DFT results

Formula & Symmetry & Method & Largest lasting magnetic moment of any d shell in the paramagnetic regime [μ_B] & Largest instantaneous d-shell magnetic moment [μ_B] & Quasiparticle mass enhancement \\
\hline
trigonal C₂TaTi₃Tl₂ & P3m1, no. 156 & PBEsol+DMFT & 0.098 & 1.565 & 1.088 \\
Nb2CoAl3 & Cmmm & PBEsol+DMFT & 0.536 & 1.724 & 1.559 \\